ScSbSe2Te in R3m / PBE+D3(BJ) / me*: 0.55 m0
spinel magnesium indate in #227 / revPBE+D3(BJ) / me*: 0.26 m0
Ga5BiAl2O12 in #146 / DFT (PBE) / me*: 0.47 m0
SnGe3Si8 in C2 / DFT-LDA (remark: doubtful: it relaxed to a cell whose proportions differ from the given one's by over 8%) / me*: 0.27 m0
CdI2-type stannic selenide, free-standing 2D crystal, 3 layers / DFT-LDA / me*: 0.43 m0
germanium monophosphide (GeP) in #12, free-standing 2D crystal, 2 layers / PBE+D3(BJ) / me*: 0.33 m0
α-quartz-type GaAsO4 in P3121 / DFT (PBEsol) / me*: 0.42 m0
ordered K1.5Na0.5BaSnO4 in #1 / PBE+D3(BJ) / me*: 0.36 m0
PbCaZrTiO6 in #82 / DFT-LDA / me*: 0.97 m0
ScInTa2O8 in #3 / DFT (PBE) / me*: 1.35 m0
Be2Zn2Se3Te in Pmm2 / DFT (PBE) / me*: 0.18 m0
ZnSnO3 in C2/m / SCAN / me*: 0.24 m0
YInAl2O6 in #146 / DFT (PBE) / me*: 0.38 m0
GaBP2 in #160 / DFT (r2SCAN) / me*: 0.31 m0
LiBiHfTiO6 in R3 / DFT (PBE) / me*: 0.87 m0
YSc2AlN4 in P2/m / LAK / me*: 0.30 m0
LiCuHgI4 in P222 / PBE+D3(BJ) (remark: doubtful) / me*: 0.20 m0
K10Au2As3P in P3m1 / DFT (PBEsol) / me*: 0.24 m0
Sc3Al2InN6 in #12 / optB88-vdW / me*: 0.46 m0
ordered K0.25Rb0.75H in #221 / TPSS / me*: 0.53 m0
ordered In0.5GaAl0.5O3 in #146 / TPSS / me*: 0.26 m0
ordered W0.5Mo0.5O3 in #26 / DFT (PBE) / me*: 0.79 m0
HfSn2N4 in P21/m / DFT (PBEsol) / me*: 0.29 m0
ZnHfO3 in C2/m / DFT (PBE) / me*: 0.41 m0